ZrVN2 (Pmma), on the lattice of ZrTiN2 by PBEsol+DMFT → computed band gap 0.00 eV
ZnAlBO₄ (I4̄), +0.8% biaxial strain in the (001) plane by DFT-LDA → computed band gap 4.12 eV
Sr₆S₅Te (C2/m), on the lattice of Ba6S5Te by HSE06 hybrid DFT → computed band gap 3.36 eV
LuAlCO (R3̄m) by DFT (PBEsol) → computed band gap 0.47 eV
In₃AlSe₆ (R3) by HSE06 hybrid DFT → computed band gap 0.46 eV
MnZn2CoSe4 (P-42m) by HSE03 → computed band gap 1.66 eV
HfTa₃Pd₂Sb₆ (Fmm2) by r2SCAN meta-GGA → computed band gap 0.00 eV
HfTiS₆ (Pm) by PBEsol+DMFT → computed band gap 0.86 eV